Computed values

With LDA, we obtain for a neutral Al-on-Hf antisite (6-fold site) in rhombohedral Hf$_2$Al$_2$Si$_2$C$_5$ (space group R3m) (44-atom cell) a density of states within about 0.4 eV of the Fermi level of 0.141 states/eV per atom.

With MACE-MPA-0 (machine-learned potential), we obtain for tetragonal intermetallic Ag$_3$Cu$_4$(100) (space group I4/mmm) (7.1 Å film) a surface energy of 1.08 J/m2.

Calculations on the (311) surface of L12 Fe3Pt (space group Pm-3m) (4.4 Å film) with PBEsol+DMFT yield a largest lasting moment of a d shell in the paramagnet of 2.795 μB and a largest instantaneous moment of a d shell of 2.933 μB.

Calculations on Pb incorporated on the Sn sublattice in triclinic lithium tin selenide Li$_2$Sn$_2$Se$_3$ (space group P$\bar{1}$) (1 in 10) with optB88-vdW (remark: doubtful: it includes the strain energy of another functional's geometry) yield a substitution energy of -0.12 eV.

With HSE12s, we obtain for V4GaC3 (space group P63/mmc) a density of states within about 0.4 eV of the Fermi level of 0.306 states/eV per atom.

With PET-OMAD-S (machine-learned potential), we obtain for tetragonal intermetallic Ba$_2$SrGa (space group P4/mmm) a lowest optical phonon at the zone centre (negative if imaginary) of 49.01 cm⁻¹.

Calculations on a neutral interstitial B atom in hexagonal intermetallic AgZn$_5$ (space group P$\bar{6}$2m) (36-atom cell, Zn-rich) with r2SCAN+rVV10 (remark: doubtful) yield a formation energy of 2.93 eV.

With HSE06, we obtain for tetragonal yttrium scandium arsenide YScAs(101) (space group P4/nmm) (14.4 Å film) a calculated band gap of 0.00 eV.